With r2SCAN+rVV10 with PBEsol's Born charges and ε∞, we obtain for GdScO3 in its perovskite form (film orientation: (110), biaxial strain: 0%, space group: P-1, axes: pseudocubic with a ≤ b, single domain, fixed strain, 0 K) (remark: not checked against measurements) a secant permittivity along the film normal between ±1 MV/cm of 26.9, a through-thickness polarization induced by a 1 MV/cm field of 2.30 μC/cm2 and an out-of-plane energy storage density at 1 MV/cm of 1.15 J/cm³.